Calculated properties

| compound | space group | functional | ΔE<sub>f</sub> [eV/atom] |
|---|---|---|---|
| tetragonal MgGa<sub>2</sub>SiO<sub>6</sub> | I4/m | RPA@r2SCAN | -2.1 |